Calculated properties

ruthenium (0001) bearing a complete H adlayer in the fcc positions, surface Ru atom (bonded to 12 Ru; 2.1 Å below the surface's top heavy atom; one of 16 alike) / RPBE ΔSCF on r2SCAN+rVV10 geometries / Ru 3d5/2 core-level binding energy relative to E<sub>F</sub> (calibrated against one experimental peak): 280.10 eV / E<sub>B</sub>(Ru 3d5/2) − E<sub>B</sub>(substrate Ru 3d5/2): 0.10 eV